DFT results

r²SCAN+rVV10 gives a Ta atom (bonded to 5 O) of gaseous pentamethoxotantalum (Ta(OMe)5) (isolated molecule) a shortest bond length Ta-O of 1.89 Å and a longest bond length Ta-O of 1.92 Å.
r²SCAN+rVV10 predicts that a Ta atom (in Cl3H3HfO4Ta; bonded to 4 O, and to O of the surface) of the adsorbed product of the step Ta-O-H* + HfCl4 → Ta-O-HfCl3* + HCl (earlier: TaCl5 binds at O-H and loses Cl as HCl, then H2O replaces the grafted group's Cl with OH, releasing HCl (four times)) on α-cristobalite SiO2 (101) with silanol number α_OH = 4.9 nm⁻² (single silanols) (coverage 0.61 per nm²) (remark: the product may have lower forms) has a shortest bond length Ta-O of 1.86 Å, a longest bond length Ta-O of 2.09 Å, a bond length Ta-O (to the surface) of 1.91 Å and a height above the adsorbate-free surface's top heavy atom of 1.3 Å.